Calculated properties

1. Sr2MgTeO6 (C2/m): harmonic phonons in HSE06 (as a correction to r2SCAN's) ω_max(Γ) (HSE06, no LO-TO splitting) 787 cm-1, largest imaginary phonon frequency (HSE06, given as negative, 0 if none) -28 cm-1, minimum Γ-point optical mode frequency with the HSE06 hybrid functional (imaginary modes negative) 45 cm-1, HSE06-calculated lowest vibrational frequency among modes that double the unit cell (negative for an unstable mode) -28 cm-1, HSE06 phonon cutoff frequency ω_max 794 cm-1